Simulation summary

With transition-state theory on r2SCAN+rVV10, we obtain for trimethylindium adsorbed on amorphous HfO2 surface with an OH density of 6.7 nm⁻² (surface cell area 1.19 nm²) (remark: not checked against measurements; one patch of a glass that a learned potential made) a Arrhenius activation energy of molecular desorption (250 °C) of 1.16 eV, a log10 of the prefactor of molecular desorption in s⁻¹ (250 °C) of 18.3, a log10 of the rate constant of molecular desorption in s⁻¹ (150 °C) of 4.5, a log10 of the rate constant of molecular desorption in s⁻¹ (250 °C) of 7.1, a log10 of the rate constant of molecular desorption in s⁻¹ (350 °C) of 8.9 and a log10 of the rate constant of molecular desorption in s⁻¹ (450 °C) of 10.2.
With transition-state theory on ωB97M-V//r2SCAN+rVV10, we obtain for Mo(CO)6 adsorbed on a full inhibitor layer of benzenethiol (bound by PhSH + NH2* → C6H5S* + NH3; 3.4 per nm²), less one molecule per cell, on amorphous Si3N4 with 4.3×10¹⁴ cm⁻² NH2 and 4.3×10¹⁴ cm⁻² NH (surface cell area 1.16 nm²) (remark: not checked against measurements; one patch of a glass that a learned potential made; the slab has a lower form; with estimated vibrations) a Arrhenius activation energy of molecular desorption (250 °C) of 0.41 eV, a log10 of the rate constant of molecular desorption in s⁻¹ (150 °C) of 11.5, a log10 of the rate constant of molecular desorption in s⁻¹ (250 °C) of 12.5 and a log10 of the rate constant of molecular desorption in s⁻¹ (350 °C) of 13.1.